{"compound": "TaN", "space_group": "P-6m2", "system": "free-standing 1.3 nm thick (0001) film, 9 atomic layers, both faces Ta-terminated", "method": "r²SCAN", "remark": "this method missed its lab check on elements' work functions; magnetic here, unlike the bulk, perhaps spuriously", "Φ [eV]": 5.14}
{"compound": "metallic silver", "space_group": "#225", "system": "self-supporting film (orientation (111), thickness 0.47 nm), 2 atomic layers", "method": "r²SCAN", "remark": "this method missed its lab check on elements' work functions", "Φ [eV]": 4.57}
{"compound": "adlayer of iPr-amd on Ni-terminated δ-Ni2Si(100) (axes b < a < c)", "system": "1.57 nm² cell, iPr-amd: N,N'-diisopropylacetamidinate", "method": "rev-vdW-DF2", "work function at a coverage of 0.6 per nm² [eV]": 3.94, "Δq_Bader per adsorbate (mean, negative for electron gain) at 0.6 nm⁻² [e]": -0.61, "work function at a coverage of 1.3 per nm² [eV]": 3.38, "Δq_Bader per adsorbate (mean, negative for electron gain) at 1.3 nm⁻² [e]": -0.68, "work function at a coverage of 1.9 per nm² [eV]": 3.29, "Δq_Bader per adsorbate (mean, negative for electron gain) at 1.9 nm⁻² [e]": -0.62}
{"compound": "pseudomorphic Nb on bare c-TaN(100)", "system": "3 monolayers", "method": "r²SCAN+rVV10", "remark": "includes a change of the substrate itself; a soft, vacancy-free slab, unlike the real crystal; the slab's layers can slide, which moves energies by 0.2 eV", "surface work function [eV]": 4.05, "nearest-neighbor distance from the first layer to substrate N [angstrom]": 2.27, "Bader charge per atom in the first layer [e]": 0.34, "size of the outermost atomic layer's Hirshfeld spin moment, per atom [μB]": 0.00, "top-layer d-band center, ε_d − E_F [eV]": 0.67}